Simulation summary

Si (space group Fd-3m), interstitial Mg at the Frank partial of interstitial type, Burgers vector 1/3⟨111⟩, line along ⟨110⟩, fault plane (111), core structure: 5/7 ring, with every atom fourfold, one defect per 15.4 Å of line / HSE06 on r2SCAN geometries (remark: the same calculation in r2SCAN missed its lab check) / segregation energy to the dislocation with EF at VBM + 0.19 eV, sign chosen so that positive means attraction: 0.74 eV / segregation energy to the dislocation with EF at VBM + 0.8 eV, sign chosen so that positive means attraction: 1.23 eV
Ta (space group Im-3m), W on Ta's site at the 1/2⟨111⟩ edge dislocation, Burgers vector 1/2⟨111⟩, line along ⟨112⟩, glide plane (110), one defect per 8.0 Å of line / r2SCAN on PBEsol geometries (remark: this method missed its lab check) / binding energy to the dislocation (positive = attractive): 0.07 eV
GaAs (space group F-43m), S on As's site at the As core of the Lomer edge dislocation, Burgers vector 1/2⟨110⟩, line along ⟨110⟩, glide plane (001), core structure: 5/7 ring, one defect per 16.0 Å of line / r2SCAN meta-GGA (remark: this method missed its lab check in Si; the clean dislocation would itself be charged; includes the potential of a charged line, which depends on the cell; the crystal between the cell's cores is strongly sheared) / defect–dislocation binding energy for q = +1, positive for attraction: 0.39 eV
SiC (space group P63mc), interstitial H at the C core of the basal 30° Shockley partial, 4H polytype, Burgers vector 1/3⟨1-100⟩, line along ⟨11-20⟩, glide plane (0001), core structure: glide set, with its core atoms paired along the line, one defect per 12.3 Å of line / dielectric-dependent r2SCAN hybrid on r2SCAN geometries (remark: the same calculation in r2SCAN missed its lab check in Si; the core shifts or is rebuilt, so it depends on the defects' spacing) / Eb to the dislocation (Eb > 0 attractive), EF at midgap, q_core = 0, q_bulk = +1: 2.89 eV
Mo (space group Im-3m), Al on Mo's site at the 1/2⟨111⟩ 71° mixed dislocation, Burgers vector 1/2⟨111⟩, line along ⟨111⟩, glide plane (110), one defect per 8.1 Å of line / DFT (PBEsol) (remark: the same calculation in r2SCAN missed its lab check in other metals) / binding energy to the dislocation (positive = attractive): 0.41 eV
GaN (space group P63mc), interstitial Ni at the threading mixed (a+c) dislocation, Burgers vector 1/3⟨11-23⟩, line along [0001], glide plane (1-100), lowest core structure found, one defect per 10.4 Å of line / dielectric-dependent r2SCAN hybrid on r2SCAN geometries (remark: the same calculation in r2SCAN missed its lab check in Si; the core shifts or is rebuilt, so it depends on the defects' spacing; may not be converged with the cell's size) / defect–dislocation binding energy for q = +1, positive for attraction: 4.32 eV
Cu (space group Fm-3m), Mo on Cu's site at the 1/2⟨110⟩ 60° dislocation, Burgers vector 1/2⟨110⟩, line along ⟨110⟩, glide plane (111), one defect per 7.6 Å of line / DFT (PBEsol) (remark: the same calculation in r2SCAN missed its lab check) / binding energy to the dislocation (positive = attractive): 0.18 eV
W (space group Im-3m), Pd on W's site at the 1/2⟨111⟩ edge dislocation, Burgers vector 1/2⟨111⟩, line along ⟨112⟩, glide plane (110), one defect per 7.7 Å of line / r2SCAN on PBEsol geometries (remark: this method missed its lab check) / binding energy to the dislocation (positive = attractive): 1.43 eV